Simulation summary

Formula  Space group  System  Theory  Remark  Result
α-quartz silica  P3₂21, #154  Oᵢ–Hᵢ, in its lowest form at each charge  hybrid DFT (HSE06)  not checked against measurements  ε(0/-) − Ev 2.77 eV; pressure coefficient of ε(0/-1) − EV -4 meV/GPa; pressure coefficient of the energy separation from the (0/-1) level up to the CBM 109 meV/GPa
YZnAl  P6₃/mmc, #194  r2SCAN structure  r²SCAN + Boltzmann transport with a constant mean free path  this method missed its lab check; the bands' parts of the mean Hall coefficient nearly cancel, so unequal scattering could change even its sign  1/(e·abs(mean RH)) at 295 K 3.27 ×10²² cm⁻³; Hall mobility per nanometre of carrier mean free path (T = 295 K) 1.23 cm²/(V s)